Crystal & Symmetry & Case & Theory & Result \\
\hline
CuPt-ordered As2GaIn & R3m & lead substituting for gallium, on 1 of 7 sublattice sites & DFT (PBE) & length of lattice vector a 4.273 angstrom; unit-cell parameter c 20.88 angstrom; mean distance between the dopant and its 4 nearest neighbours 2.826 angstrom; ΔV/V (per-atom volumes) 2.985 % \\
trigonal Mo2W & P-3m1 & chromium substituting for tungsten, 16.7% Cr substitution & DFT (r2SCAN) & length of lattice vector a 4.445 angstrom; unit-cell parameter c 2.726 angstrom; mean distance between the dopant and its 8 nearest neighbours 2.699 angstrom; ΔV/V (per-atom volumes) -1.593 % \\